We ran MGGAC on potassium thallium oxide (KTlO<sub>2</sub>) [P-3m1, #164] and found that its electron band mass is 0.34 m_e.

We ran DFT (LDA) on rubidium potassium oxide (RbKO) [F-43m, #216] and found that its electron band mass is 0.36 m_e.

We ran DFT (LDA) on Cs<sub>3</sub>RbTl<sub>2</sub>In<sub>2</sub>Te<sub>4</sub> [Pm, #6] (remark: doubtful) and found that its electron band mass is 0.60 m_e.

We ran DFT (LDA) on Sc4In3N7 [R3m] and found that its electron band mass is 0.49 m_e.

When YHCl2 [P63/mmc] is calculated with optB88-vdW, the electron band mass is 1.30 m_e.

When lithium zinc aluminum oxide (LiZn<sub>2</sub>AlO<sub>4</sub>) [I-42m, #121] is calculated with DFT-HSE06, the electron band mass is 0.35 m_e.

We ran DFT-HSE06 on GaBP2 [P-4m2] and found that its electron band mass is 0.25 m_e.

When BeCd2Hg2Se5 [I-4m2] is calculated with AK13, the electron band mass is 0.17 m_e.

When Al3GaTiO8 [Cm] is calculated with DFT-r2SCAN (remark: doubtful), the electron band mass is 2.11 m_e.

We ran HSE06+D3(BJ) on Hf3S4Se2 [P3m1] and found that its electron band mass is 0.55 m_e.

When Pb<sub>3</sub>CdSTe<sub>3</sub> [R3m, #160] is calculated with DFT-PBEsol, the electron band mass is 0.15 m_e.

We ran DFT-HSE06 on AgAlGeSeS<sub>3</sub> [P1, #1] and found that its electron band mass is 0.28 m_e.

When Cs2H2SSe [Pm] is calculated with DFT-PBEsol, the electron band mass is 0.37 m_e.

We ran PBEsol+D3 on MgPb<sub>2</sub>S<sub>2</sub>Se [I4/mmm, #139] and found that its electron band mass is 0.23 m_e.

When PbZn<sub>2</sub>HgSe<sub>2</sub>Te<sub>2</sub> [Cm, #8] is calculated with DFT-r2SCAN, the electron band mass is 0.43 m_e.

We ran DFT-PBEsol on Al6GaP4As3 [R3m] and found that its electron band mass is 0.33 m_e.

We ran DFT-HSE06 on GaSb<sub>2</sub>BP<sub>4</sub> [Pm, #6] and found that its electron band mass is 0.33 m_e.

When GaVO4 [Cmcm] is calculated with DFT (LDA) (remark: doubtful), the electron band mass is 2.52 m_e.

We ran DFT-HSE06 on cadmium lead oxide (CdPbO<sub>3</sub>) [R-3, #148] and found that its electron band mass is 0.16 m_e.

When InSbTeSSe [Pm, #6] is calculated with r2SCAN+D3(BJ), the electron band mass is 0.20 m_e.

We ran DFT-PBEsol on cadmium magnesium telluride (Cd<sub>4</sub>MgTe<sub>5</sub>) [Imm2, #44] and found that its electron band mass is 0.08 m_e.

We ran MGGAC on Cd<sub>2</sub>SiSeS<sub>3</sub> [P1, #1] and found that its electron band mass is 0.28 m_e.

When MgHgS2 [Pmc21] is calculated with GLLB-SC, the electron band mass is 0.23 m_e.

When beryllium cadmium zinc sulfide (Be<sub>2</sub>CdZnS<sub>4</sub>) [P3m1, #156] is calculated with DFT-PBEsol, the electron band mass is 0.29 m_e.